{"compound": "NiGe(001) surface", "space_group": "P4/nmm, #129", "system": "9.6 Å film", "method": "DFT-PBEsol", "specific surface energy [J/m²]": 1.43}
{"compound": "Au3Sb2", "space_group": "Pbam", "system": "(010) surface, 12.6 Å film", "method": "DFT-PBEsol", "specific surface energy [J/m²]": 0.48}
{"compound": "CoNi2Se4(010) surface", "space_group": "C2/m, #12", "system": "5.4 Å film", "method": "DFT-HSE06", "remark": "doubtful: it includes the strain energy of another functional's geometry", "specific surface energy [J/m²]": 0.40}
{"compound": "InAl3As3Sb(010) surface", "space_group": "Cm, #8", "system": "10.4 Å film", "method": "DFT-PBEsol", "specific surface energy [J/m²]": 0.66}
{"compound": "Rb2LiCrI6(10-10) surface", "space_group": "P-3m1, #164", "system": "6.8 Å film", "method": "DFT-HSE06", "specific surface energy [J/m²]": 0.06}
{"compound": "BaRu2BP(100) surface", "space_group": "I4mm, #107", "system": "4.0 Å film", "method": "DFT-PBEsol", "specific surface energy [J/m²]": 1.80}
{"compound": "Ni2AuIn", "space_group": "I-4m2", "system": "(100) surface, 7.6 Å film", "method": "DFT-PBEsol", "specific surface energy [J/m²]": 1.62}
{"compound": "LiBaBi(11-20) surface", "space_group": "P63/mmc, #194", "system": "7.5 Å film", "method": "revTPSS", "remark": "doubtful: it includes the strain energy of another functional's geometry", "specific surface energy [J/m²]": 0.67}
{"compound": "BaSr(10-10) surface", "space_group": "P-3m1, #164", "system": "7.4 Å film", "method": "MS0", "remark": "doubtful: it includes the strain energy of another functional's geometry", "specific surface energy [J/m²]": 0.33}
{"compound": "KHBr2(11-20) surface", "space_group": "P63/mmc, #194", "system": "5.1 Å film", "method": "vdW-DF-cx", "remark": "doubtful: it includes the strain energy of another functional's geometry", "specific surface energy [J/m²]": 0.16}
{"compound": "NbRhAu(110) surface", "space_group": "I4mm, #107", "system": "9.5 Å film", "method": "DFT-HSE06", "remark": "doubtful: it includes the strain energy of another functional's geometry", "specific surface energy [J/m²]": 1.64}
{"compound": "Pd2AuBi4(10-11) surface", "space_group": "R-3m, #166", "system": "3.9 Å film", "method": "DFT-r2SCAN", "specific surface energy [J/m²]": 0.32}
{"compound": "ScZrTe(001) surface", "space_group": "P4/nmm, #129", "system": "7.9 Å film", "method": "DFT-PBEsol", "specific surface energy [J/m²]": 1.19}
{"compound": "SrCo2Ga5(100) surface", "space_group": "Immm, #71", "system": "5.9 Å film", "method": "DFT-HSE06", "remark": "doubtful: it includes the strain energy of another functional's geometry", "specific surface energy [J/m²]": 1.20}
{"compound": "ZrTi3N4(100) surface", "space_group": "I4/mmm, #139", "system": "10.8 Å film", "method": "DFT-HSE06", "remark": "doubtful: it includes the strain energy of another functional's geometry", "specific surface energy [J/m²]": 1.37}
{"compound": "Na2Li2CaBi2(11-20) surface", "space_group": "R-3m, #166", "system": "12.3 Å film", "method": "MS0", "remark": "doubtful: it includes the strain energy of another functional's geometry", "specific surface energy [J/m²]": 0.48}
{"compound": "CoNiCu2(11-20) surface", "space_group": "R3m, #160", "system": "7.4 Å film", "method": "DFT-r2SCAN", "specific surface energy [J/m²]": 2.16}
{"compound": "YMnSiN", "space_group": "P4/nmm", "system": "(100) surface, 7.2 Å film", "method": "DFT (LDA)", "remark": "doubtful: it includes the strain energy of another functional's geometry", "specific surface energy [J/m²]": 2.13}
{"compound": "YRuO4", "space_group": "P21/c", "system": "(001) surface, 10.8 Å film", "method": "DFT-HSE06", "remark": "doubtful: it includes the strain energy of another functional's geometry", "specific surface energy [J/m²]": 1.06}
{"compound": "CoPt4Cu5", "space_group": "P-1", "system": "(100) surface, 8.5 Å film", "method": "r2SCAN+rVV10", "specific surface energy [J/m²]": 2.34}
{"compound": "SrAg2GeS4(001) surface", "space_group": "I222, #23", "system": "3.8 Å film", "method": "DFT-r2SCAN", "specific surface energy [J/m²]": 0.45}
{"compound": "HfPd4Au4", "space_group": "I4/mmm", "system": "(110) surface, 12.2 Å film", "method": "DFT-r2SCAN", "specific surface energy [J/m²]": 1.14}
{"compound": "In2GeTe(110) surface", "space_group": "I-42d, #122", "system": "9.0 Å film", "method": "HISS", "remark": "doubtful: it includes the strain energy of another functional's geometry", "specific surface energy [J/m²]": 0.49}
{"compound": "ZrTi2VN4", "space_group": "R-3m", "system": "(11-20) surface, 6.0 Å film", "method": "DFT-HSE06", "remark": "doubtful: it includes the strain energy of another functional's geometry", "specific surface energy [J/m²]": 2.56}